PBE0-D3(BJ)/SMD//B3LYP-D4 gives Ge–Se bond scission in GeH2(OH)-SeGeH3, a molecular model of GeSe, via acidic hydrolysis with H3O⁺ in water (3 further explicit waters, etchant at 1 mol/L, an alternative to the lowest path found, associative path) (remark: this method missed its lab check; a structure keeps a stray imaginary mode; probably too high, as the hydronium must stay beside the bond) a maximum Gibbs energy rise from the reactants or any minimum to a later transition state at 25 °C of 97.4 kJ mol⁻¹.
r²SCAN+rVV10//rev-vdW-DF2 predicts that adsorbed Si(CH3)2(CHCH2) on θ-CuAl2(101) with mixed Al/Cu termination (remark: the same calculation in rev-vdW-DF2 missed its lab check) has a ΔEf (vs. CH4(g), SiH4(g), H2(g)) of 2.32 eV.
hybrid DFT (HSE06) gives the Ni(Ti) defect in rutile (titanium dioxide) (charge -2, spin 1, about D2h symmetry, nucleus: Ti with 6 O at 1.87 to 2.01 Å, 2.9 Å from the atom with the most spin, mean of 2 alike) (remark: hardly checked against measurements for such a metal) a ⁴⁷Ti principal hyperfine coupling constant (smallest in magnitude) of -0.05 MHz, a ⁴⁷Ti hyperfine matrix eigenvalue with the second-largest absolute value of 0.36 MHz, a ⁴⁷Ti principal hyperfine coupling constant (largest in magnitude) of 0.53 MHz and a core contribution to A_iso(⁴⁷Ti) of -0.01 MHz.
G0W0@ωB97X-D3(BJ)//ωB97X-D3(BJ) predicts that gaseous Zn(dmae) (name: (2-dimethylaminoethoxo)zinc) (remark: not checked against measurements) has a binding energy of occupied level 19, counted from the highest, with levels of like energy grouped of 17.0 eV, a binding energy of occupied level 20, counted from the highest, with levels of like energy grouped of 17.2 eV, a binding energy of occupied level 21, counted from the highest, with levels of like energy grouped of 19.4 eV, a binding energy of occupied level 22, counted from the highest, with levels of like energy grouped of 21.2 eV, a binding energy of occupied level 23, counted from the highest, with levels of like energy grouped of 23.7 eV and a binding energy of occupied level 24, counted from the highest, with levels of like energy grouped of 23.8 eV.
DFT (r2SCAN) gives a Zn atom (bonded to 4 O; 3.52 Å from the defect) at interstitial H (charge -1; as H on metal; nearest metals Zn at 1.6 Å, In at 1.9 Å, In at 3.1 Å, In at 3.3 Å and Zn at 3.5 Å) in amorphous 2:1:3 indium-gallium-zinc oxide (remark: such values missed their lab check; a learned potential made the glass; usually not the lowest form at this charge) a ⁶⁷Zn quadrupole coupling constant (C_Q) of 20.9 MHz and an electric field gradient asymmetry parameter of 0.29.
hybrid DFT (HSE06) predicts that La on Ba's site in rhombohedral BaTiO3 [R3m] (remark: a further charge may be stable; this method missed its lab check) has a maximum stable charge state, q_max of 1 e and a lower limit of the stable charge states of 0.00 e.
optB88-vdW//rev-vdW-DF2 predicts that the reaction Ni(tmeda)Cl2* → Ni(CH3N(CH2)CH2CH2N(CH3)CH3)Cl2* + H* on Ni/Si-terminated NiSi(111) precovered with 2.6 N(CH3)2 per nm² (1.54 nm² cell, tmeda: tetramethylethylenediamine) (remark: the same calculation in rev-vdW-DF2 missed its lab check on clean surfaces' barriers; an adsorbed state may be short-lived; the barrier may be too low, as DFT didn't follow the whole path) has an activation energy (Ea) relative to the adsorbed reactant state of 1.29 eV.
DD-r²SCAN predicts that the (Sr(Zr) + Nb(Zr)) complex in baddeleyite (zirconia) (in its lowest form at each charge) (remark: not checked against measurements) has a lowest diagonal component of the elastic dipole tensor in its principal axes, for charge state -1 and a Fermi level at the valence band edge (positive if it swells the crystal) of 7.4 eV, a middle principal elastic dipole moment at charge -1, Fermi level at VBM (sign convention: positive expands the crystal) of 10.4 eV and a maximum principal elastic dipole, charge -1, EF − E_VBM = 0 (positive for expansion) of 17.8 eV.